Calculated properties

We ran HSE06 on Ga2Al3 in R-3m and found that its calculated bandgap is 0.00 eV.

When the (101̄0) face of CoNi₃Pt₂ in P3̄m1, #164 (4.6 Å film) is calculated with HSE12s (remark: doubtful: the run may have ended in a false, metastable or unconverged electronic or spin state), the highest spin moment of any atom is 2.590 μ_B.

We ran r2SCAN on ZrTa3W8 in P3m1 and found that its ρ is 16.53 g/cm³, its mean nearest-neighbour (NN) spacing is 2.765 Å, its unit cell dimension a is 5.310 Å, its unit cell dimension c is 8.658 Å, its mean interatomic distance between tantalum and its 16 nearest neighbouring atoms is 3.140 Å and its mean interatomic distance between zirconium and its 16 nearest neighbouring atoms is 3.154 Å.

When InO₄Os in P2₁/c, #14 is calculated with LDA, the net magnetization is 0.00 μB per atom.

We ran PBEsol on the (112̄0) face of Au₂PtSc₄Zn in R3̄m, #166 (7.0 Å film) and found that its calculated bandgap is 0.00 eV.

We ran SG4 on NiPdAu4Sn8 in C2/m (remark: doubtful: it includes the strain energy of another functional's geometry) and found that its ΔH_mix relative to PdAu₂Sn₄ (R3̄m) and NiAu₂Sn₄ (R3̄m) is 2.053 meV/atom.

We ran MACE-MPA-0 (machine-learned potential) on the (110) face of Co₂Fe₃NiPt₄ in Pmm2, #25 (8.6 Å film) and found that its surface energy σ is 1.79 J m-2.

When neutral Ga_{Al} in ordered Ga₀.₇₅Al₀.₂₅P₀.₇₅Sb₀.₂₅ in Amm2, #38 (32-atom cell, from the pure elements) is calculated with r2SCAN, the formation energy E_f is 0.21 eV.

When a neutral Mg vacancy in Mg2NiGa8 in P4/mmm (33-atom cell, from the pure elements) is calculated with PBEsol, the formation energy E_f is 0.43 eV.

We ran HSE06 on the (110) surface of TaW2Mo8 in C2/m (4.1 Å film) and found that its calculated bandgap is 0.00 eV.

When a two-dimensional (2D) nanosheet of PdPt₃Se₈ in R3̄m, #166 (2 layers) is calculated with HSE06+D3(BJ), the conduction band minimum below the vacuum level is 4.92 eV.

When Al_{Fe} in FeO₄V₂ in Fd3̄m, #227 (1 in 4) is calculated with r2SCAN, the near-Fermi-level density of states (DOS, window half-width ≈ 0.4 eV) is 0.535 states/eV per atom, the spin polarization P close to the Fermi level is 99.99 %, the total spin moment m_s of the cell is 5 μ_B and the highest spin moment of any atom is 3.585 μ_B.